DFT results

- NbAg₅ in P4/mmm: TM theoretical band gap 0.0 eV
- PbHg₄SSe₄ in R3m: DFT (PBEsol) energy of formation -0.2 eV/atom
- IrCoNi₂Al₄ in Cm: PET-OMat-S (machine-learned potential) bulk modulus 174 GPa
- MnFe₂MgN in P4/mmm, -1% equibiaxial strain in (001): WC density of states within about 0.2 eV of the Fermi level 0.846 states/eV per atom, spin polarisation near the Fermi level -11.06 %, largest spin moment on one atom 1.429 μB
- Cr₄C₃O in Cmmm: r2SCAN meta-GGA density of states within about 0.2 eV of the Fermi level 0.478 states/eV per atom, spin polarisation near the Fermi level 73.14 %, largest spin moment on one atom 2.517 μB
- NbTaSi₃C₅ in P3m1: r2SCAN meta-GGA volume 12 Å³/atom
- Li₂AgIn in F4̄3m: DFT (PBEsol) density of states within about 0.2 eV of the Fermi level 0.319 states/eV per atom, mean Fermi velocity 10.42 10⁵ m/s, shear modulus (Hill average) 21.53 GPa, Young's modulus (Hill average) 56.62 GPa, elastic constant C11 61.34 GPa, elastic constant C12 45.79 GPa
- Mn₇Pd₉ in I4/mmm, +2.4% equibiaxial strain in (110): r2SCAN meta-GGA (remark: not the ground state) net moment 2.0 μB/atom
- Be₂ZnSe₂Te in I4̄m2: DFT (PBEsol) lowest optical phonon at the zone centre (negative if imaginary) 82.72 cm⁻¹
- Cs2ZnClI3 in Immm: DFT (PBEsol) volume 39 Å³/atom
- Be2Mg3Se2Te3 in R3m: r2SCAN+rVV10 hole mass (harmonic mean over directions) 0.487 m_e
- GePbC₂ in P3m1: DFT (PBEsol) volume 15 Å³/atom